DFT (PBEsol) gives Bi3AlIn2 (space group Cm) (in the unit cell of In2AlSb3) an average distance from each atom to its closest neighbor of 2.882 Å and an average Bi-site bond length (first coordination sphere) of 3.137 Å. HSE06 hybrid DFT gives BSi2As (space group I-42d) ((100) biaxial strain, ε_∥ = +1%, ε_⊥ = 0) an average distance from each atom to its closest neighbor of 2.128 Å, a shortest center-to-vertex distance in the Si coordination polyhedron of 2.037 Å and a longest Si–X distance (X = first-shell neighbor) of 2.038 Å. r2SCAN meta-GGA predicts that NbTaBaO6 (space group Cm) (uniaxially strained by +1.5% along [001], zero transverse strain) has an average distance from each atom to its closest neighbor of 1.964 Å, a shortest center-to-vertex distance in the Ba coordination polyhedron of 2.656 Å and a longest Ba–X distance (X = first-shell neighbor) of 2.741 Å. r2SCAN meta-GGA predicts that LuNaK2F6 (space group I4/m) (in the unit cell of Rb2NaLuF6) has an average distance from each atom to its closest neighbor of 2.274 Å and a ⟨d_NN⟩ (K site, 12-fold coordination) of 3.111 Å. DFT (PBEsol) predicts that ordered Rb0.5Li0.5TaO3 (space group Pmm2) (in the unit cell of KLiTa2O6) has an average distance from each atom to its closest neighbor of 2.029 Å and a ⟨d_NN⟩ (Rb site, 12-fold coordination) of 2.841 Å. DFT (PBEsol) gives AuNO3 (space group R3c) (on the lattice of AgNO3) an average distance from each atom to its closest neighbor of 1.489 Å and a ⟨d_NN⟩ (Au site, 6-fold coordination) of 2.465 Å. r2SCAN meta-GGA gives RuTiK2C6 (space group Fm-3m) (in the unit cell of K2TiRuO6) an average distance from each atom to its closest neighbor of 2.097 Å and a ⟨d_NN⟩ (C site, 2-fold coordination) of 1.938 Å. r2SCAN+D3(BJ) predicts that Sb2SnSe5 (space group P1) ((001) biaxial strain, ε_∥ = -2.4%, ε_⊥ = 0) has an average distance from each atom to its closest neighbor of 2.555 Å, a shortest center-to-vertex distance in the Sn coordination polyhedron of 2.532 Å and a longest Sn–X distance (X = first-shell neighbor) of 2.559 Å.